DFT results

Formula; Symmetry; Method; Electron effective mass m* [m₀]
trigonal Hf2SnZrSe8; P3m1, no. 156; r2SCAN meta-GGA; 0.50
tetragonal Cu2MgGeSe4; I-4, no. 82; HSE06 hybrid DFT; 0.15
orthorhombic MgCdZn2S4; Amm2, no. 38; DFT (PBEsol); 0.19
HgZn3SeTe3; Amm2; TASK; 0.16